Simulation summary

Crystal	Case	Theory	Remark	Quadrupole coupling C_Q of ¹⁷O [MHz]	Field-gradient asymmetry η
amorphous In-Ga-Zn oxide (In:Ga:Zn = 1:3:2)	O atom (bonded to 2 In, 1 Ga and 1 Zn at 1.87 to 2.24 Å), defect-free, quenched sample 2	r2SCAN meta-GGA	such values missed their lab check; a learned potential made the glass	-2.57	0.36